DFT results

At the PBEsol ΔSCF on r2SCAN+rVV10 geometries level, an O atom (in O3; bonded to O, and to C of the surface; accepting an H bond from O) of reacted O3 (turned into CH3O3 (with CH3 from the slab, on Si)) on α-cristobalite SiO$_2$ (101) with a trimethylsiloxy grafting density of 2.4 nm⁻² and a surface OH density of 2.4 nm⁻² (coverage 0.61 per nm²) (remark: its lab check passed, but had no case like this; one of several forms of this termination; other products may be lower; less sure, as electrons probably drifted into a level that the hole pulls down) shows an O 1s core-level binding energy (CLBE, from the surface's pre-adsorption vacuum level, aligned to one measured peak) of 539.05 eV and a ΔE$_B$(O 1s) relative to the substrate line of 1.83 eV.